{"compound": "Co3PtSi4", "space_group": "R3", "method": "PET-OMat-S (machine-learned potential)", "incompressibility [GPa]": 206}
{"compound": "Na8Li3InPb4", "space_group": "P-6m2", "method": "PET-MAD-S 1.6 (machine-learned potential)", "incompressibility [GPa]": 19}